First-principles data

When KLaFeTaO6 (space group #216) is calculated with GGA-PBEsol, the average distance from the Ta site to its 6 nearest neighbors is 1.970 Å.